Simulation summary

With TPSS, we obtain for a sheet of ScSbSe2Te (remark: doubtful) an ionization potential (IP) of 4.72 eV.
Calculations on a 2D sheet of WMoS3Se with DFT (PBEsol) (remark: doubtful) yield an ionization potential (IP) of 5.89 eV.
Calculations on a sheet of Ge4SSeTe2 (+2% biaxial strain in its plane) with rev-vdW-DF2 yield an ionization potential (IP) of 4.69 eV.
Calculations on a 2D sheet of GeSe (biaxial in-plane strain ε = +1.6%) with DFT (PBE) yield an ionization potential (IP) of 4.54 eV.